Simulation summary

Os (0001) contact to WS2 monolayer / r2SCAN+rVV10 / energy per unit area to separate the interface into unrelaxed slabs: 1.36 J m-2 / interfacial spacing: 2.35 Å / contact work function: 5.45 eV / vacuum level change (sheet-covered minus bare surface): -0.944 eV